Task: estimate the r2SCAN+rVV10 result for the reaction Ge-Ge + HCl → Ge-Cl + H-Ge of one molecule with one Ge-Ge bond in GeSe in non-crystalline form (at one 2.58 Å bond picked for a low transition state, with the attacked Ge bonded to 3 Se and 1 Ge, and the leaving Ge to 1 Se and 2 Ge at angles of 93° and 97° to the bond, at the transition state) (remark: a learned potential made the glass; the attacked bond doesn't fully break).
Answer: Bader charge on the attacked Ge atom 0.71 e, net atomic charge of the leaving Ge from Bader analysis 0.45 e, QTAIM charge of the molecule's Cl atom -0.56 e and Bader charge q(H) of the transferred atom 0.06 e